Computed values

(11-20)-oriented AlAuHf surface (P63/mmc), 4.4-Å-thick slab; DFT (PBEsol); density of states within about 0.2 eV of the Fermi energy: 0.888 states/eV per atom
Y3Sc2InN6 (Cmmm), (010) surface, 21.3 Å film; GAM; electron affinity (EA): 3.12 eV
HfZrTaSi6 (P2), neutral Zr vacancy, 36-atom cell; DFT-LDA; density of states within about 0.4 eV of the Fermi energy: 0.348 states/eV per atom
KHBr2 (I4/mcm), selenium dopant on a bromine site, sublattice concentration 1/16; HSE06 hybrid DFT; calculated max. energy gap near E_F: 3.379 eV; calculated E_gap (HOMO-LUMO): 1.430 eV; total magnetic moment per cell: 1 Bohr magnetons
(10-10)-oriented InRh2Ba surface (P63/mmc), 8.0-Å-thick slab; r2SCAN meta-GGA; surface energy γ: 1.27 J m-2
AlCuV (I4mm), neutral vanadium antisite on the aluminum site, 27-atom supercell; HSE06 hybrid DFT; density of states within about 0.4 eV of the Fermi energy: 0.425 states/eV per atom
Ta2RuFe3 (P63/mmc), (10-10) surface, 12.4 Å film; r2SCAN meta-GGA; total magnetic moment per atom: 1.20 μ_B/atom
Pt2TaZr3Ge4 (Cm); r2SCAN meta-GGA; average nearest-neighbor distance around Zr (CN = 8): 2.904 angstrom; average nearest-neighbor distance around Ta (CN = 8): 2.855 angstrom
Ni2TiTe3 (P21/m), neutral titanium antisite on the nickel site (8-fold site), 24-atom host supercell, chemical potentials taken from the elemental phases; r²SCAN+rVV10; E_f: -1.11 eV
HfSn4Se10 (P-3m1); r²SCAN+D3(BJ); lattice constant a: 3.808 angstrom; unit cell dimension c: 31.14 angstrom
InCu3O6 (C2/m), mercury dopant on a copper site (4-fold site), sublattice concentration 1/9; DFT (PBEsol) (remark: doubtful: the cells may be in different spin or electronic states, so their differences needn't come from the stated change); density of states within about 0.4 eV of the Fermi energy: 0.570 states/eV per atom; spin polarization P close to the Fermi level: 0.03 %
(010)-oriented NiMnIn2O6 surface (P21/c), 8.0-Å-thick slab; PBEsol+U; valence band maximum below the vacuum level: 6.28 eV